Crystal & Space group & Case & Theory & Remark & Result & measured \\
\hline
elemental silicon-I & - & Mo at a substitutional site (Mo$_\text{Si}$), ground-state configuration in each charge state & DFT-r2SCAN & one charge would lose its carrier to a band & transition level above valence band (0/-1) 0.81 eV; pressure coefficient of the transition level's height above the valence band (0/-1) -13 meV/GPa; pressure coefficient of the transition level's depth below the conduction band (0/-1) -5 meV/GPa & Si (Fd-3m): defect level above the valence band 0.3 eV (for Mo, acceptor) \\
2H-WS2 & P63/mmc & C on S's site & DFT-HSE06 & - & transition level above valence band (0/-1) 0.61 eV; transition level below conduction band (0/-1) 0.98 eV & - \\
3C-SiC & F-43m & F on C's site, in its lowest form at each charge & DFT-HSE06 & not checked against measurements & transition level above valence band (+3/+2) 1.10 eV; pressure coefficient of the transition level's height above the valence band (+3/+2) 3 meV/GPa; pressure coefficient of the transition level's depth below the conduction band (+3/+2) -5 meV/GPa & - \\
ferroelectric lithium metatantalate & - & substitutional Ge impurity at the Ta site (Ge$_\text{Ta}$) & r²SCAN with HSE06 band edges & a charge may not be stable; the host's gap is unsure; the carriers probably lie mostly on the host's atoms; this method missed its lab check & transition level above valence band (+3/-1) 1.13 eV; transition level below conduction band (+3/-1) 4.31 eV; transition level above valence band (-1/-3) 5.07 eV; transition level below conduction band (-1/-3) 0.37 eV & - \\
α-Al2O3 & R-3c & vacancy of O, net spin 1 μB at charge +1 and 0 μB at charge 0 & DFT-r2SCAN & this method missed its lab check & transition level above valence band (+1/0) 3.32 eV; transition level below conduction band (+1/0) 3.83 eV & - \\
N on O's site in amorphous In-Zn oxide (In:Zn = 1:1) & - & at an O site originally bonded to Zn at 1.97 Å, In at 2.17 Å, In at 2.17 Å, In at 2.22 Å & DFT-r2SCAN & a learned potential made the glass; not checked against measurements, and a related check on crystals missed; one site in one model; in a larger cell the conduction band may take its electrons & transition level above valence band (+1/-1) 0.42 eV & - \\
Ta on W's site beside O on Se's site in free-standing monolayer 2H-WSe2 & - & - & DFT-HSE06 & depends on the cell's size; the carrier is lower when delocalised; such values missed their lab check & transition level above valence band (+1/0) -0.30 eV; transition level below conduction band (+1/0) 2.38 eV; transition level relative to the vacuum level (+1/0) -5.77 eV & - \\
monoclinic hafnium(IV) oxide & - & substitutional Ir impurity at the Hf site (Ir$_\text{Hf}$), total magnetic moment 3 μB for q = +2 and 2 μB for q = +1, metastable configuration at q = +1 & DFT-r2SCAN & the spin is unsure; this method missed its lab check & transition level above valence band (+2/+1) 0.44 eV; transition level below conduction band (+2/+1) 4.15 eV & - \\
N on O's site in amorphous In-Ga-Zn oxide (In:Ga:Zn = 4:1:1) & - & at an O site originally bonded to In at 2.08 Å, In at 2.12 Å, In at 2.13 Å & DFT-r2SCAN & a learned potential made the glass; not checked against measurements, and a related check on crystals missed; one site in one model; in a larger cell the conduction band may take its electrons & transition level above valence band (+1/-1) 1.09 eV & - \\
bixbyite diindium trioxide & - & In-site vacancy (V$_\text{In}$), indium site having 6 oxygen neighbours, mean distance 2.19 Å, excess of spin-up over spin-down worth 3 μB at charge +2 and 2 μB at charge +1 & DFT-HSE06 & the same atoms are lower as another defect; the spin is unsure & transition level above valence band (+2/+1) 0.57 eV; transition level below conduction band (+2/+1) 2.04 eV & - \\
α-quartz SiO2 & P3221 & As on Si's site, in its lowest form at each charge & DD-r²SCAN & not checked against measurements & transition level above valence band (+1/-1) 6.25 eV; pressure coefficient of the transition level's height above the valence band (+1/-1) 95 meV/GPa; pressure coefficient of the transition level's depth below the conduction band (+1/-1) 34 meV/GPa & - \\
wurtzite GaN & P63mc & Ru on Ga's site, net spin 3 μB at charge 0 and 4 μB at charge -1, in a metastable form at charge 0 & DFT-HSE06 & a lower electronic state was found; the spin is unsure & transition level above valence band (0/-1) 2.47 eV; transition level below conduction band (0/-1) 0.74 eV & - \\
Al$_7$BN$_8$ & #8 & As in an interstitial position (As$_\text{i}$), alloy with an ordered atomic arrangement & r²SCAN with HSE06 band edges & a lower state may be missing; an unsure finite-size correction; the host's gap may be too narrow & transition level above valence band (+3/+2) 2.10 eV; transition level below conduction band (+3/+2) 2.99 eV & - \\
cubic Y2O3 & Ia-3 & Sr on Y's site, on the 8a site with 6 O neighbours at a mean 2.28 Å & DFT-HSE06 & a lower state may be missing; the host's gap may be too narrow; not checked against measurements & transition level above valence band (0/-1) 0.65 eV; transition level below conduction band (0/-1) 5.00 eV & - \\
zirconium(IV) oxide (ZrO$_2$) & #29 & substitutional As impurity at the O site (As$_\text{O}$), 4a site, nearest neighbours 3 Zr + 1 O, d$_{avg}$ = 2.23 Å & r²SCAN with HSE06 band edges & an unsure finite-size correction; the host's gap may be too narrow; this method missed its lab check & transition level above valence band (+5/+3) 2.24 eV; transition level below conduction band (+5/+3) 3.26 eV & - \\
Sb-for-Ge substitution in suspended single-layer GeSe with puckered (phosphorene-like) structure & - & - & DFT-HSE06 & such values missed their lab check & transition level above valence band (+1/-1) 1.04 eV; transition level below conduction band (+1/-1) 0.87 eV; transition level relative to the vacuum level (+1/-1) -4.08 eV & - \\